crystal & space group & theory & result \\
\hline
Ag$_3$Mg & P6$_3$/mmc & DFT-r2SCAN & plasma energy 7.76 eV; rms band velocity at the Fermi level 12.5 ×10⁵ m/s; resistivity–mean free path product (ρλ) 10.7 ×10⁻¹⁶ Ω m²; ω$_p$,min 7.34 eV; maximum plasma frequency 8.54 eV; figure of merit ρλ along the optimal transport axis 9.11 ×10⁻¹⁶ Ω m² \\
NpCe$_3$Tl$_3$Se$_8$ & R$\bar{3}$m & r2SCAN+rVV10 & cell volume per atom 32.5 Å³ per atom \\
RhMnAs$_2$ & P$\bar{3}$m1 & DFT-r2SCAN & manganese site moment 3.95 μ_B; rhodium site moment 0.28 μ_B; arsenic site moment -0.07 μ_B \\
ZnSb$_2$O$_9$P$_2$ & P2$_1$2$_1$2$_1$ & DFT-r2SCAN & number of electrons in occupied 3p states per P atom 1.1; centroid of the occupied P 3p PDOS (E$_{VBM}$ = 0) -5.38 eV; number of electrons in occupied 2p states per O atom 5.1; centroid of the occupied O 2p PDOS (E$_{VBM}$ = 0) -3.17 eV \\